First-principles data

Crystal & Space group & System & Theory & Remark & Result \\
\hline
non-crystalline HfO$_2$ with fluorine at an areal density of 6.7 atoms/nm² & - & band of the Hf-F stretch of F bonded to Hf (mixed with the antisymmetric Hf-O stretch of O bonded to three Hf; one mode per cell), 1.2 nm² cell & r²SCAN+rVV10 & not checked against measurements; one small patch, and a learned potential made the glass & out-of-plane IR intensity per cell 150 km/mol \\
α-cristobalite SiO$_2$ (101) with silanol number α$_{OH}$ = 4.9 nm⁻² (single silanols) & - & C atom (in C2H7NSi; bonded to 3 H and N; one of 2 alike) of the adsorbed product of the step O-SiH(NMe2)2* + H → O-SiH(NMe2)* + HNMe2 (earlier: SiH(NMe2)3 binds at O-H and loses NMe2 as HNMe2), coverage 0.61 per nm² & r²SCAN ΔSCF on r²SCAN+rVV10 geometries & its lab check passed, but had no case like this; the product may have lower forms & C 1s binding energy (referenced to the vacuum level of the adsorbate-free surface, calibrated to one measured line) 291.35 eV \\
Si(100)-(2×1):H with one H per dimer atom & - & etch step (*O)(*Si)(*SiH)SiF + HF(g) + H2O(g) → (*Si)(*SiH)SiF2···*OH + H2O(g) (HF adding across the Si-O back bond, with H2O as the proton's relay; O inserted in one of its back bonds), 1.18 nm² cell & HSE06-D3(BJ)//r²SCAN+rVV10 with a ωB97M-V cluster correction & r2SCAN+rVV10 missed its lab check on barriers; a better way to the gas may need less & max(E$_{later}$ − E$_{earlier}$) over all pairs of states on the reaction pathway, desorption included 1.30 eV \\
alpha-alumina & - & chromium in an interstitial position (Cr$_{i}$) & r²SCAN & a lower state may be missing & number of unpaired electrons (q = +2) 2; number of unpaired electrons (q = +1) 1; number of unpaired electrons (q = 0) 0.0; μ_Cr in the PAW sphere at defect charge state q = +2 1.72 Bohr magnetons; μ_Cr in the PAW sphere at defect charge state q = +1 0.83 Bohr magnetons \\
gas-phase reaction Si(CH3)2(N(CH3)2)2 + SiH(OSiH3)3 → SiH(CH3)2(N(CH3)2) + Si(OSiH3)3(N(CH3)2) & - & second reactant: a molecular model of a hydride; surface modeled: silica & ωB97M-V//ωB97X-D3(BJ) & not checked against measurements & molar reaction enthalpy Δ$_r$H at T = 298 K -6.6 kJ/mol; Gibbs free energy of reaction at 100 °C and 1 bar -15.2 kJ/mol; Gibbs free energy of reaction at 200 °C and 1 bar -17.4 kJ/mol; Gibbs free energy of reaction at 300 °C and 1 bar -19.5 kJ/mol; Gibbs free energy of reaction at 400 °C and 1 bar -21.7 kJ/mol \\
additional molybdenum atom in the amorphous SiO$_2$ matrix & - & charge +1, mean over cells & DD-PBE0 on r²SCAN geometries & the same calculation in r2SCAN missed its lab check; a learned potential made the glass & diffusion barrier for 10 Å of travel starting at the global-minimum site 0.98 eV \\
gas-phase ion-pair formation e⁻ + TiCp(OH)3 → TiCp(OH)2⁺ + OH⁻ + e⁻ & - & - & B2GP-PLYP-D3(BJ)//ωB97X-D3(BJ) & not checked against measurements & thermochemical threshold E$_{th}$(0 K) 8.95 eV \\
C-for-O substitution in a monoclinic ZrO$_2$(010) stack with TiN(001) electrodes on both sides and 5.5 extra O per nm² & - & 10.0 Å from the electrode's outer plane at interface 1, in the monoclinic ZrO2, at a site bonded to 3 Zr, 9.2×10¹³ per cm² & HSE & one site in one model; another charge is nearly as low & q at E$_F$ of the electrode -2 e; change in the electrode's Bader electron count caused by the defect -0.73; closest-neighbor bond length of the C atom, to Zr 2 Å; Bader charge of the C atom -1.74 e \\
ZB gallium arsenide & - & substitutional sodium impurity at the gallium site (Na$_{Ga}$), with the pure elements as reservoirs & r²SCAN with HSE06 band edges & not checked against measurements & defect formation energy E^f for a mid-gap Fermi level 2.03 eV; stable charge state q at midgap E$_F$ -1 e \\
HfOsGe & P-62m & r2SCAN structure & HSE06 + Boltzmann transport with a constant mean free path & not checked against measurements & transverse ordinary magnetoresistance Δρ/ρ$_0$ (three-axis mean, B × mean free path = 100 T·nm) 1.1 %; transverse ordinary magnetoresistance Δρ/ρ$_0$ (three-axis mean, B × mean free path = 1000 T·nm) 49 %; three-axis-averaged longitudinal orbital magnetoresistance at Bλ = 100 T·nm 0.48 %; three-axis-averaged longitudinal orbital magnetoresistance at Bλ = 1000 T·nm 12 % \\
acetone adsorbed on bare NiSi(010), in the setting Pnma, whose b is the shortest axis & - & coverage 0.89 per nm², intact & r²SCAN+rVV10 & the thin slab distorts; the surface is metastable, as it has a lower form & deformation energy of the substrate 0.29 eV; molecular deformation energy on adsorption 2.91 eV; E$_{int}$ between the deformed adsorbate and surface -5.61 eV; E$_{ads}$,nl (nonlocal dispersion part of the adsorption energy) -0.37 eV \\
amorphous In-Ga-Zn oxide (In:Ga:Zn = 1:3:2) & - & Zn atom (bonded to 4 O; 3.03 Å from the defect) at interstitial H (charge +1; as a hydroxyl; nearest metals Zn at 2.5 Å, In at 2.7 Å, Zn at 2.8 Å, Ga at 3.0 Å and Zn at 3.0 Å) & LAK on r²SCAN geometries & such values missed their lab check; a learned potential made the glass & ⁶⁷Zn NQCC (C_Q) 19.3 MHz \\